{"formula": "diamond cubic Si", "case": "Al_Si-In_Si complex, charge -1, spin 1/2, about C3v symmetry, nucleus: Si with 4 Si at 2.35 to 2.36 Å, 7.92 Å from the atom with the most spin, mean of 3 alike", "xc": "DD-PBE0 on HSE06 geometries", "remark": "the isotropic part lacks core polarization", "isotropic ²⁹Si hyperfine parameter A_iso [MHz]": -10.1, "²⁹Si dipolar hyperfine coupling T (A∥ = a_iso + 2T) [MHz]": -1.69}